Simulation summary

GGA-PBEsol run on Pt2VNiGe2 in No. 115 finished: density = 12.25 g/cm^3, average nearest-neighbor distance ⟨d_NN⟩ = 2.546 Å, lattice parameter a = 3.765 Å, lattice parameter c = 6.169 Å, mean distance between the vanadium site and the 12 closest atoms = 2.637 Å
r2SCAN+D3(BJ) run on MoNbS4 in Pmmn finished: density = 4.700 g/cm^3, average nearest-neighbor distance ⟨d_NN⟩ = 2.418 Å, lattice parameter a = 3.261 Å, b lattice parameter = 12.16 Å, lattice parameter c = 5.652 Å, mean distance between the niobium site and the 6 closest atoms = 2.452 Å
GGA-PBEsol run on MgK2SiSe4 in I-42m finished: density = 2.992 g/cm^3, average nearest-neighbor distance ⟨d_NN⟩ = 2.543 Å, lattice parameter a = 5.732 Å, lattice parameter c = 15.08 Å, mean distance between the potassium site and the 4 closest atoms = 3.133 Å
r²SCAN run on HfSn2TiS8 in No. 12 finished: density = 4.388 g/cm^3, average nearest-neighbor distance ⟨d_NN⟩ = 2.498 Å, lattice parameter a = 12.48 Å, b lattice parameter = 7.337 Å, lattice parameter c = 7.140 Å, β angle of the conventional unit cell = 123.5 degrees
r²SCAN run on Cu4Se3 in No. 141 finished: density = 5.213 g/cm^3, average nearest-neighbor distance ⟨d_NN⟩ = 2.305 Å, lattice parameter a = 7.114 Å, lattice parameter c = 12.36 Å, mean distance between the selenium site and the 4 closest atoms = 2.358 Å
r²SCAN run on Pt4Au2Se3S3 in No. 156 finished: density = 10.87 g/cm^3, average nearest-neighbor distance ⟨d_NN⟩ = 2.450 Å, lattice parameter a = 7.252 Å, lattice parameter c = 5.056 Å, mean distance between the gold site and the 6 closest atoms = 2.801 Å
r²SCAN run on InGa6As7 in No. 160 finished: density = 5.323 g/cm^3, average nearest-neighbor distance ⟨d_NN⟩ = 2.463 Å, lattice parameter a = 4.051 Å, lattice parameter c = 69.63 Å, mean distance between the arsenic site and the 4 closest atoms = 2.484 Å
GGA-PBEsol run on ScCuAl4Ge2 in No. 166 finished: density = 4.263 g/cm^3, average nearest-neighbor distance ⟨d_NN⟩ = 2.513 Å, lattice parameter a = 4.074 Å, lattice parameter c = 29.41 Å, mean distance between the scandium site and the 6 closest atoms = 2.798 Å
GGA-PBEsol run on CdInAsTe in No. 160 finished: density = 5.738 g/cm^3, average nearest-neighbor distance ⟨d_NN⟩ = 2.668 Å, lattice parameter a = 4.417 Å, lattice parameter c = 22.08 Å, mean distance between the arsenic site and the 4 closest atoms = 2.650 Å
r²SCAN run on AuNiSn in No. 189 finished: density = 12.29 g/cm^3, average nearest-neighbor distance ⟨d_NN⟩ = 2.660 Å, lattice parameter a = 7.395 Å, lattice parameter c = 3.203 Å, mean distance between the gold site and the 13 closest atoms = 2.943 Å
r²SCAN run on La2Zn3Hg5 in No. 5 finished: density = 10.49 g/cm^3, average nearest-neighbor distance ⟨d_NN⟩ = 2.784 Å, lattice parameter a = 11.16 Å, b lattice parameter = 6.729 Å, lattice parameter c = 6.230 Å, β angle of the conventional unit cell = 90.64 degrees
r²SCAN run on baddeleyite-type TiO2 in P21/c finished: density = 4.556 g/cm^3, average nearest-neighbor distance ⟨d_NN⟩ = 1.919 Å, lattice parameter a = 4.810 Å, b lattice parameter = 4.877 Å, lattice parameter c = 5.037 Å, β angle of the conventional unit cell = 99.85 degrees; vs experiment: density 4.72 g/cm³ (akaogiite)